DFT results

SnZn2Mg5 (I4/mcm) by DFT-r2SCAN → L* value 90, a* coordinate in CIELAB color space 0.00, b* coordinate in CIELAB colour space 1, CIELAB chroma C* 1